amorphous SiO2 with 4.1 Si-CH3 per nm², C atom (in C4F5; bonded to 3 C) of reacted hexafluorobutadiene (split into C5H3F5 (with CH3 from the slab, with no bond to the surface) and F (on Si)), coverage 0.69 per nm² by PBEsol ΔSCF on r2SCAN+rVV10 geometries (remark: its lab check passed, but had no case like this; one small patch, and a learned potential made the glass; other products may be lower) -> binding energy Eb of the carbon 1s level with respect to the vacuum level of the surface without adsorbates (calibrated to one measured line) 291.46 eV